Simulation summary

[DFT (r2SCAN)] Rb3NpF7 [Cm]: formation energy from the elements = -3.50 eV/atom
[DFT (r2SCAN)] IrRhLa6 [#163]: formation energy from the elements = -0.45 eV/atom
[r²SCAN+rVV10] Au2CeBr6 [#15]: formation energy from the elements = -0.96 eV/atom
[DFT (r2SCAN)] OsLaGe3 [#107]: formation energy from the elements = -0.56 eV/atom
[r²SCAN+rVV10] PuCe3K3S8 [#166]: formation energy from the elements = -2.07 eV/atom
[DFT (r2SCAN)] Rh6Zr2C [#225]: formation energy from the elements = -0.73 eV/atom
[DFT (r2SCAN)] Ca17Sr2 [#166]: formation energy from the elements = 0.10 eV/atom
[DFT (r2SCAN)] CoRh2Pt [I-4m2]: formation energy from the elements = -0.04 eV/atom
[DFT (r2SCAN)] Ru5CoSc2B2 [#127]: formation energy from the elements = -0.48 eV/atom
[r²SCAN+U] Bi2MnInO6 [P1]: formation energy from the elements = -1.63 eV/atom
[r²SCAN+rVV10] C12H16Cl3N8Ru [#15]: formation energy from the elements = -0.19 eV/atom
[DFT (r2SCAN)] ordered Ba0.25Sr0.75Pd2 [#160]: formation energy from the elements = -0.65 eV/atom